compound & space group & method & remark & excess enthalpy over a mechanical mixture of P2 SnGe$_2$SiSe$_8$ and P2 SnGe$_2$SiS$_8$ [meV per atom] \\
\hline
triclinic SnGe$_2$SiSeS$_7$ & No. 1 & WC & doubtful: it includes the strain energy of another functional's geometry & 6.218 \\